DFT results

1. La<sub>3</sub>AgGeS<sub>7</sub> in P6<sub>3</sub>, neutral V<sub>S</sub> defect (site 3 of 3), 24-atom supercell, referenced to the pure elements: DFT-PBE defect formation energy 1.57 eV
2. LiAgTa<sub>2</sub>O<sub>6</sub> in R3, neutral V<sub>Ta</sub> defect (site 1 of 2), 40-atom supercell, referenced to the pure elements: DFT-PBEsol defect formation energy 12.80 eV
3. PdS<sub>2</sub> in Pbca, neutral Pd<sub>i</sub> defect, in the sulfur-rich limit, using a cell of 24 atoms: PET-MAD-S 1.6 (machine-learned potential) (remark: doubtful: it relaxed to a cell whose proportions differ from the given one's by over 8%) defect formation energy 2.00 eV
4. SrCu<sub>2</sub>O<sub>3</sub> in Cmmm, neutral V<sub>O</sub> defect (6-fold site), 36-atom supercell, referenced to the pure elements: WC (remark: doubtful: it includes the strain energy of another functional's geometry) defect formation energy 3.20 eV
5. InGa<sub>4</sub>AlN<sub>6</sub> in P3m1, neutral V<sub>N</sub> defect (site 5 of 6), 36-atom supercell, referenced to the pure elements: SevenNet-l3i5 (machine-learned potential) defect formation energy 5.57 eV
6. TaNbRu6 in P4/mmm, neutral Nb-on-Ta antisite, 32-atom cell, from the pure elements: MACE-MPA-0 (machine-learned potential) defect formation energy 0.32 eV
7. TiSiO<sub>4</sub> in I-4, neutral V<sub>Ti</sub> defect, 24-atom supercell, referenced to the pure elements: DFT (LDA) (remark: doubtful: it includes the strain energy of another functional's geometry) defect formation energy 18.64 eV
8. CaCu5 in P6/mmm, neutral Cu vacancy (8-fold site), 36-atom cell, Ca-rich: DFT-PBEsol defect formation energy 1.09 eV
9. K<sub>2</sub>MgZnF<sub>6</sub> in Fm-3m, neutral Cu<sub>i</sub> defect, 30-atom supercell, referenced to the pure elements: DFT-PBE defect formation energy 4.86 eV
10. GeSi13 in R3m, neutral Si vacancy (site 1 of 13), 42-atom cell, Si-rich: DFT-PBEsol (remark: doubtful) defect formation energy 3.32 eV
11. W<sub>2</sub>Mo<sub>3</sub> in C2/m, neutral V<sub>Mo</sub> defect (site 2 of 2), in the tungsten-rich limit, using a cell of 25 atoms: PET-MAD-S 1.6 (machine-learned potential) defect formation energy 3.12 eV
12. LiCrSSe in R3m, neutral Li interstitial, 28-atom cell, from the pure elements: WC (remark: doubtful: it includes the strain energy of another functional's geometry) defect formation energy -0.07 eV